Simulation summary

Formula  Symmetry  Case  Functional  Remark  Result
bare Cu(111) surface  -  reaction AlMe2(OiPr) → C5H12AlO* + H* (by C-H scission; AlMe2(OiPr) = isopropoxodimethylaluminium) at a full inhibitor layer of butanethiol (bound by BuSH → C4H9S* + ½ H2; 6.1 per nm²), A = 1.48 nm², P = 10 Pa  transition-state theory on optB88-vdW//r²SCAN+rVV10  not checked against measurements; a surface atom is drawn up, over an unknown barrier; from a constrained structure, not a true saddle; with estimated vibrations  Arrhenius activation energy of the reaction from the adsorbed state (250 °C) 2.80 eV; log10 of the rate constant of the reaction from the adsorbed state in s⁻¹ (250 °C) -14.9; log10 of the reaction probability per collision (250 °C) -28.4
tetragonal (P42/nmc) HfO2 with Sc on 6.25% of the cation sites and compensating vacancies on 1.56% of the O sites  -  clamped to the polar phase's (001) plane at 0% biaxial strain, in its own lowest orientation, one quasi-random Hf30Sc2O63 cell  r²SCAN+rVV10  the tetragonal cell is distorted, and is tetragonal only on average  mean Bader charge of Sc 2.12 e; mean Bader charge of Hf 2.73 e; mean Bader charge of O -1.37 e
Ba1 Zn5  Cmcm  r²SCAN geometry, cell setting with c < b < a  DFT-HSE06  -  product ρλ of resistivity and mean free path (constant mean free path, along a) 25.0 ×10⁻¹⁶ Ω m²; product ρλ of resistivity and mean free path (constant mean free path, along b) 20.0 ×10⁻¹⁶ Ω m²; product ρλ of resistivity and mean free path (constant mean free path, along c) 15.1 ×10⁻¹⁶ Ω m²; product ρλ of resistivity and mean free path (constant mean free path, from the conductivity's mean over directions) 19.2 ×10⁻¹⁶ Ω m²
normal-density amorphous SiO2 generated by bond switching  -  one CO2 molecule, guest in the most stable position of one cell, its centre 2.97 Å from the nearest atom of the empty glass, nearest guest–host pair C–O at 2.98 Å  rev-vdW-DF2 on r²SCAN+rVV10 geometries  not checked against measurements; the glass is a bond-switching model  solution energy (from the free gas, negative if bound) -0.43 eV
amorphous phase of In-Ga-Zn-O with 1:3:6 cation stoichiometry  -  O atom (neighbours Zn at 1.88 Å (which has 3 O), Zn at 1.96 Å (4 O), Zn at 2.03 Å (4 O), Zn at 2.08 Å (4 O); 2.53 Å from the defect) with the most spin in its sphere at interstitial H (charge 0; as H on metal; nearest metals Zn at 1.7 Å, Zn at 1.7 Å, Zn at 2.8 Å, Zn at 3.0 Å and Zn at 3.1 Å)  HSE06 on r²SCAN geometries  a learned potential made the glass; the structure isn't a minimum in HSE06; this form is never the stable one in HSE06  net s spin on the atom (in its PAW sphere) 0.005 electrons; net p spin on the atom (in its PAW sphere) 0.297 electrons
amorphous indium-zinc oxide (1:1 In:Zn)  -  In atom (bonded to 6 O; to 5 O without the defect; 2.71 Å from the defect) at interstitial H (charge -1; as a hydroxyl; nearest metals In at 2.6 Å, In at 2.7 Å, In at 2.7 Å, Zn at 2.9 Å and Zn at 3.1 Å)  DFT-r2SCAN  not checked against measurements; a learned potential made the glass; metals trap two of the electrons, and in HSE06 such forms are almost never as stable as charge +1; includes a lasting rearrangement of the glass; without the cell's charged background, about 0.2 eV higher per unit of positive charge; with the core hole its sign may differ  initial-state In 1s binding-energy shift (relative to its element's mean in the defect-free film) -0.17 eV; initial-state In 1s binding-energy shift (relative to the same atom without the defect) -0.20 eV
In2 Mg5  Ibam  after r2SCAN structural relaxation, unit cell with c < a < b  DFT-HSE06  -  mean Fermi velocity 9.61 ×10⁵ m/s
the transition state in the aqueous cleavage of the Ga-O bond of Ga(OH)2(H2O)-OSi(OH)3 (a cluster model of a silicate of Ga) by acid hydrolysis with H3O⁺  -  3 further explicit waters, etchant at 1 mol/L, hydrolysis; at this point: Ga-O breaks  B3LYP-D4/C-PCM  -  Ga-O distance (bond to the leaving group) 2.650 Å; magnitude of the imaginary frequency 55 cm-1
the reactant complex of the gas-phase reaction Ru(chd)(CO)2 + cyclo[NHSiH2NHSiH2] → RuH(cyclo[NSiH2NHSiH2])(chd)(CO)2  -  singlet; second reactant: a molecular model of a silazane ring of two Si; surface modeled: silicon nitride; chd: 1,3-cyclohexadiene  ωB97X-D3(BJ)  -  Ru-Si distance (additional bond between the two reactants) 2.41 Å; Ru-Si Mayer bond order (additional bond between the two reactants) 0.67; Ru-H distance (additional bond between the two reactants) 1.65 Å; Ru-H Mayer bond order (additional bond between the two reactants) 0.54; total Hirshfeld charge on the first reactant's atoms 0.16 e
polar orthorhombic (Pca21) ZrO2 with Y on 6.25% of the cation sites and compensating vacancies on 1.56% of the O sites  -  (001) film at 0% biaxial strain, one quasi-random Zr30Y2O63 cell, single domain, axis 1 the long one and 3 along the polarization as counted from fluorite  DFT-r2SCAN  not checked against measurements  piezoelectric constant e33 -1.30 C/m²; piezoelectric constant e31 -1.51 C/m²; piezoelectric constant e32 -1.73 C/m²; piezoelectric constant e15 -0.23 C/m²; piezoelectric constant e24 0.71 C/m²
adsorbed CH2CCHC(CH2)OH on the Si-terminated (011) facet of PtSi (axes chosen so that b < a < c)  -  -  optB88-vdW//rev-vdW-DF2  the same calculation in rev-vdW-DF2 missed its lab check  adsorption energy (negative if bound) -3.03 eV; formation energy (against CH4(g), H2O(g) and H2(g)) 4.63 eV
a single Rh adatom at an A step (with a square microfacet), with Al in every second site of its edge, of Rh(111)  -  -  DFT-PBEsol  the same calculation in r2SCAN+rVV10 missed its lab check on barriers; the added element's arrangement is assumed  hopping barrier on the upper terrace 0.151 eV; hopping barrier along the step's foot 0.852 eV; barrier for descending the step by a hop, from its upper edge 0.927 eV; Ehrlich-Schwoebel barrier by a hop (descent saddle less terrace saddle) 0.437 eV; barrier for descending the step by exchange, from its upper edge 0.286 eV; Ehrlich-Schwoebel barrier by exchange (descent saddle less terrace saddle) -0.204 eV